Computed values

[Ni(NO3)(OH)(H2O)4](aq), octahedral, triplet, ligand bound by 1 O; ligand, in any protonation state: nitrate by B3LYP-D4/C-PCM with no outer waters => Ni–O bond distance to the ligand 2.135 Å, Ni–OH distance 1.970 Å, shortest Ni–OH2 bond length 2.117 Å, longest Ni–O(aqua) distance 2.132 Å
[Ni(SO3)(H2O)5](aq), octahedral, triplet, ligand bound by 1 O; ligand, in any protonation state: sulfite by B3LYP-D4/C-PCM with no outer waters => Ni–O bond distance to the ligand 2.037 Å, shortest Ni–OH2 bond length 2.090 Å, longest Ni–O(aqua) distance 2.117 Å